Calculated properties

HSE06 predicts that a Si atom (bonded to 3 Si at 2.35 to 2.40 Å; 0.0 Å from the defect's centre; 0.4 Å into the Si from the interface) at a Si dangling bond (backed by three Si, a model of the Pb1 centre) (charge -1; 0.4 Å into the Si from the interface) in a stack of SiO2 on Si(001) (remark: one small model of the interface) has an intrinsic-atomic-orbital (IAO) charge of Si (ground state) of -0.40 e.

HSE06 gives a Si atom (bonded to 4 O at 1.60 to 1.65 Å; 1.6 Å from the defect's centre; 3.7 Å into the amorphous SiO2 from the interface at the Si face (0001) of 4H-SiC) at an O dangling bond (backed by one Si) (charge 0; spin moment 1 μB; 3.3 Å into the amorphous SiO2 from the interface at the Si face (0001) of 4H-SiC) in a stack of SiO2 on polar 4H-SiC surfaces (remark: one small model of the interface) an intrinsic-atomic-orbital (IAO) charge of Si (ground state) of 1.82 e.